Computed values

FrK2NbO4 (100) (space group No. 121), film thickness 16.2 Å; DFT-PBEsol (remark: doubtful: the cell isn't fully relaxed); IP: 5.43 eV
CuAlSSe (010) (space group No. 9), film thickness 11.5 Å; HLE16; IP: 7.07 eV
SrPdTe (110) (space group No. 109), film thickness 14.1 Å; DFT-PBEsol; IP: 3.73 eV
CdSn2S3 (space group Imm2), sheet, 2 layers; r²SCAN+rVV10; IP: 4.72 eV
ilmenite-type ZnSnO3 (space group R-3), (0001) surface, 9.4 Å film; DFT (LDA); IP: 7.24 eV
Cd3Hg2S4Se (space group I-4m2), (100) surface, 8.3 Å film; HISS; IP: 6.40 eV
MnNiF6 (11-20) (space group No. 148), film thickness 9.9 Å; r²SCAN+rVV10; IP: 8.27 eV
VTe2H (space group No. 160), nanosheet, 3-layer-thick film; HSE06+D3; IP: 5.19 eV
Sb2OS2 (space group Cmc21), (110) surface, 7.4 Å film; hybrid DFT (HSE06); IP: 6.35 eV
CdSbSe2I (100) (space group No. 12), film thickness 13.5 Å; DFT (r2SCAN); IP: 5.53 eV
Sc2InN3 (space group Cmcm), (001) surface, 9.1 Å film; TASK; IP: 3.80 eV
CaO4Cl2 (space group No. 68), nanosheet, 1 monolayer; HSE06+D3; IP: 5.76 eV